When the Zr-Au-Tl compound ZrAuTl (space group #216) (type: ZrBeSi) is calculated with SCAN, the relative energy of the ZrBeSi-type form is 125 meV per atom.
We ran r²SCAN on half-Heusler BiPdSc (space group #216) and found that its relative energy of the ZrBeSi-type form is 273 meV per atom.